When B9ClO13 (P21) is calculated with r2SCAN+rVV10, the theoretical density is 2.60 g/cm^3, the energy relative to the most stable decomposition products is 27 meV/atom and the cohesive energy Ec is 6.61 eV per atom.

When B82-AlZr2 (P63/mmc) is calculated with the RPA on formation and cohesion (on PBEsol's orbitals) (remark: from hcp Zr), the ACFDT-RPA formation energy is -0.38 eV per atom.

When AuK2Sb (Cmcm) is calculated with HSEsol, the magnetic moment per atom is 0.00 Bohr magnetons per atom.

When N6Ra (C2/c) (compare: mixture) is calculated with DFT (PBEsol), the volume calculated with the PBEsol functional is 18.61 A^3/atom and the PBEsol formation enthalpy ΔHf at 0 K is -0.200 eV per atom.

We ran DFT (PBE) on B2W3 (P4/mbm) and found that its compression modulus is 332 GPa.

When Ce3O12Y4 (P1) is calculated with r2SCAN meta-GGA, the cell volume per atom is 14.4 A^3/atom.

When Al2GeO6Pb (R-3) is calculated with r2SCAN+rVV10, the theoretical density is 6.04 g/cm^3, the energy relative to the most stable decomposition products is 66 meV/atom and the cohesive energy Ec is 5.64 eV per atom.

When BeFe2Si (P4/nmm) is calculated with r2SCAN meta-GGA, the largest local moment is 2.16 μ_B, the saturation magnetization is 0.54 T and the modulus of the electron spin polarization P(EF) is 25 %.

We ran DFT (PBE) on O10Pb5V2 (P1) and found that its cell volume per atom is 19.7 A^3/atom.

We ran r2SCAN meta-GGA on GaNaO6Ti2 (Amm2) (spin polarization neglected) and found that its theoretical bandgap is 3.30 eV.

When Be4MoSc (P-6m2) is calculated with rev-vdW-DF2, the cell volume per atom is 11.4 A^3/atom.

When LiY4RhSi4 (P21/m) is calculated with r2SCAN meta-GGA, the cell volume per atom is 20.0 A^3/atom.

When O7P2V (P1) is calculated with r2SCAN+U, the largest local moment is 0.79 μ_B, the saturation magnetization is 0.00 T and the energy of the lowest non-ferromagnetic order relative to the ferromagnetic state is -2 meV per magnetic atom.

When H5Ta4V8 (P-6m2) is calculated with r2SCAN meta-GGA, the energy relative to the most stable decomposition products is 52 meV/atom, the cohesive energy Ec is 4.90 eV per atom and the total density of states (TDOS) at EF is 0.46 per eV per atom.

We ran r2SCAN meta-GGA on CoFe4Ir2Rh (R-3m) and found that its largest local moment is 3.33 μ_B, its saturation magnetization is 1.99 T, its modulus of the electron spin polarization P(EF) is 68 % and its energy of the lowest non-ferromagnetic order relative to the ferromagnetic state is 50 meV per magnetic atom.

We ran r2SCAN meta-GGA on AgAuS (I41/amd) and found that its heat of formation is -0.10 eV per atom.

We ran DFT (PBE) on LiGa4 (I4/m) and found that its shear modulus is 14 GPa and its modulus of elasticity in tension is 37 GPa.

When Co2HfTaTe2 (R3m) is calculated with r2SCAN+rVV10, the heat of formation is -0.31 eV per atom.

We ran r2SCAN+rVV10 on elpasolite Cs2NaScF6 (Fm-3m) and found that its cell volume per atom is 16.7 A^3/atom.

When Ni4PdPt (Amm2) is calculated with r2SCAN meta-GGA, the largest local moment is 0.95 μ_B, the saturation magnetization is 0.64 T and the modulus of the electron spin polarization P(EF) is 77 %.

We ran r2SCAN+U on CuF6Mn2 (P-1) and found that its cell volume per atom is 11.7 A^3/atom.

We ran r2SCAN meta-GGA on NbSiSe (P4/nmm) and found that its theoretical density is 5.80 g/cm^3, its energy relative to the most stable decomposition products is 26 meV/atom, its cohesive energy Ec is 5.30 eV per atom and its total density of states (TDOS) at EF is 0.36 per eV per atom.

We ran DFT (PBE) on CrCsF6Pd (I-4m2) and found that its heat of formation is -2.17 eV per atom.

We ran DFT (PBE) on La2MnCo3 (R-3m) and found that its cell volume per atom is 16.7 A^3/atom.